formula; symmetry; case; method; result
HfInN₂; P4/mmm; (3+3) SL; TASK; electronic density of states near the Fermi level (within about 0.4 eV) 0.163 states/eV per atom
Se₂Sn; I4̄2d; -; DD-PBE0; median photon energy hν for optical transitions 5.399 eV
ordered ReAl₀.₅Ga₀.₅Si; P2₁/m; (2+2) SL; HSE06; atomic volume 13.4 Å³ per atom
B₄Co₃Ir₃Sc₂; P6/mmm; (1+1) SL; PET-OMat-S (machine-learned potential); atomic volume 11.8 Å³ per atom